First-principles data

Si at the Σ3 (112)[1-10] symmetric tilt grain boundary in fcc Al, substituting on the most open Al site, one solute atom per 0.78 nm² | r2SCAN (remark: this method missed its lab check) | segregation energy relative to a substitutional site in bulk Al (negative = favorable segregation) -0.11 eV